First-principles data

DD-RSH-CAM predicts that a substitutional Se impurity at the O site in rutile SnO2 (space group No. 136) (remark: this charge state isn't settled) has a closest selenium–oxygen distance, charge state +6 of 1.68 Å, an off-centre displacement of the Se atom at charge +6 of 1.69 Å, a closest selenium–oxygen distance, charge state +4 of 1.72 Å, an off-centre displacement of the Se atom at charge +4 of 1.64 Å, a closest selenium–tin distance, charge state 0 of 2.38 Å and an off-centre displacement of the Se atom at charge 0 of 0.57 Å.